rhombohedral In2CS (11-20) (space group R3m), 5.8-Å-thick slab by PET-OMat-S (machine-learned potential) -> surface energy γ 0.8 J/m²
orthorhombic ZrMo2N3 (010) (space group Cmc21), 15.0-Å-thick slab by MACE-MPA-0 (machine-learned potential) -> surface energy γ 1.5 J/m²
orthorhombic Zr2VCoH6 (010) (space group Amm2), 3.6-Å-thick slab by DFT (r2SCAN) (remark: doubtful: it includes the strain energy of another functional's geometry) -> surface energy γ 1.5 J/m²
clausthalite (lead(II) selenide), (110) surface plane, 17.6-Å-thick slab by PET-OMAD-S (machine-learned potential) -> surface energy γ 0.4 J/m²